{"compound": "ScTiO", "space_group": "P4/nmm", "method": "DFT-r2SCAN", "crystal elongation from the Wulff construction": 1, "ECS flatness": 1.17, "Wulff area fraction of the main facet family [%]": 45.7, "average surface energy of the equilibrium crystal shape [J/m^2]": 1.38, "energy of formation for a particle 5 nanometres in size [eV per atom]": -1.956}
{"compound": "SiTi3", "space_group": "P4_2/n, #86", "method": "DFT-r2SCAN", "crystal elongation from the Wulff construction": 1, "ECS flatness": 1.01, "Wulff area fraction of the main facet family [%]": 27, "average surface energy of the equilibrium crystal shape [J/m^2]": 2.073, "energy of formation for a particle 5 nanometres in size [eV per atom]": -0.263, "sphericity (Wulff construction)": 0.96}
{"compound": "okayamalite (B2Ca2O7Si)", "method": "DFT-r2SCAN", "crystal elongation from the Wulff construction": 1.01, "ECS flatness": 1, "Wulff area fraction of the main facet family [%]": 66, "average surface energy of the equilibrium crystal shape [J/m^2]": 0.911, "energy of formation for a particle 5 nanometres in size [eV per atom]": -3.002, "sphericity (Wulff construction)": 0.90}
{"compound": "In3Sb3Zr10", "space_group": "P-62m, #189", "method": "DFT-r2SCAN", "crystal elongation from the Wulff construction": 1, "ECS flatness": 1.05, "Wulff area fraction of the main facet family [%]": 32.7, "average surface energy of the equilibrium crystal shape [J/m^2]": 1.55, "energy of formation for a particle 5 nanometres in size [eV per atom]": -0.335, "sphericity (Wulff construction)": 0.97}
{"compound": "Hf3N8Y5", "space_group": "R-3m, #166", "method": "r2SCAN+rVV10", "crystal elongation from the Wulff construction": 1.01, "ECS flatness": 1, "Wulff area fraction of the main facet family [%]": 100, "average surface energy of the equilibrium crystal shape [J/m^2]": 1.591, "energy of formation for a particle 5 nanometres in size [eV per atom]": -1.861, "sphericity (Wulff construction)": 0.81}
{"compound": "ordered Hf0.5Zr0.5N", "space_group": "R-3m, #166", "method": "DFT-r2SCAN", "crystal elongation from the Wulff construction": 1, "ECS flatness": 1, "Wulff area fraction of the main facet family [%]": 99, "average surface energy of the equilibrium crystal shape [J/m^2]": 1.623, "energy of formation for a particle 5 nanometres in size [eV per atom]": -1.742}
{"compound": "Hf2NbSi2", "space_group": "P4/mbm", "method": "DFT-r2SCAN", "crystal elongation from the Wulff construction": 1, "ECS flatness": 1.02, "average surface energy of the equilibrium crystal shape [J/m^2]": 2.338, "energy of formation for a particle 5 nanometres in size [eV per atom]": -0.548, "sphericity (Wulff construction)": 0.96}
{"compound": "As2La3Se", "space_group": "Immm, #71", "method": "r2SCAN+rVV10", "crystal elongation from the Wulff construction": 1.01, "ECS flatness": 1, "Wulff area fraction of the main facet family [%]": 64, "average surface energy of the equilibrium crystal shape [J/m^2]": 0.786, "energy of formation for a particle 5 nanometres in size [eV per atom]": -1.828, "sphericity (Wulff construction)": 0.81}
{"compound": "Fe2Sn13", "space_group": "P-1, #2", "method": "DFT-r2SCAN", "crystal elongation from the Wulff construction": 1.08, "ECS flatness": 1.142, "Wulff area fraction of the main facet family [%]": 19, "average surface energy of the equilibrium crystal shape [J/m^2]": 0.48, "energy of formation for a particle 5 nanometres in size [eV per atom]": 0.305, "sphericity (Wulff construction)": 0.94}
{"compound": "orthorhombic MoO3Sr", "method": "DFT-r2SCAN", "crystal elongation from the Wulff construction": 1.01, "ECS flatness": 1.01, "Wulff area fraction of the main facet family [%]": 29, "average surface energy of the equilibrium crystal shape [J/m^2]": 1.401, "energy of formation for a particle 5 nanometres in size [eV per atom]": -2.499, "sphericity (Wulff construction)": 0.96}
{"compound": "Ti3Nb2Ge3", "space_group": "P63/mcm", "method": "r2SCAN+rVV10", "crystal elongation from the Wulff construction": 1, "ECS flatness": 1.16, "Wulff area fraction of the main facet family [%]": 32, "average surface energy of the equilibrium crystal shape [J/m^2]": 2.27, "energy of formation for a particle 5 nanometres in size [eV per atom]": -0.370, "sphericity (Wulff construction)": 0.97}
{"compound": "Y3Ag", "space_group": "Pnma", "method": "DFT-r2SCAN", "crystal elongation from the Wulff construction": 1, "ECS flatness": 1.037, "Wulff area fraction of the main facet family [%]": 18, "average surface energy of the equilibrium crystal shape [J/m^2]": 1.12, "energy of formation for a particle 5 nanometres in size [eV per atom]": 0.118, "sphericity (Wulff construction)": 0.97}
{"compound": "CrMnPt6", "space_group": "P4/mmm, #123", "method": "DFT-r2SCAN", "crystal elongation from the Wulff construction": 1, "ECS flatness": 1.01, "average surface energy of the equilibrium crystal shape [J/m^2]": 1.87, "energy of formation for a particle 5 nanometres in size [eV per atom]": -0.193, "A({001})/A_total from the Wulff construction [%]": 7}
{"compound": "ordered Hf0.25Zr0.75", "space_group": "P6_3/mmc, #194", "method": "r2SCAN+rVV10", "crystal elongation from the Wulff construction": 1.06, "ECS flatness": 1, "Wulff area fraction of the main facet family [%]": 40, "average surface energy of the equilibrium crystal shape [J/m^2]": 2.057, "energy of formation for a particle 5 nanometres in size [eV per atom]": 0.376, "sphericity (Wulff construction)": 0.98}
{"compound": "Hf2OZr", "space_group": "Cc, #9", "method": "DFT-r2SCAN", "crystal elongation from the Wulff construction": 1.04, "ECS flatness": 1, "average surface energy of the equilibrium crystal shape [J/m^2]": 1.96, "energy of formation for a particle 5 nanometres in size [eV per atom]": -1.206, "sphericity (Wulff construction)": 0.94}
{"compound": "V5Ge3", "space_group": "P63/mcm", "method": "r2SCAN+rVV10", "crystal elongation from the Wulff construction": 1, "ECS flatness": 1.21, "average surface energy of the equilibrium crystal shape [J/m^2]": 2.194, "energy of formation for a particle 5 nanometres in size [eV per atom]": -0.161, "sphericity (Wulff construction)": 0.97}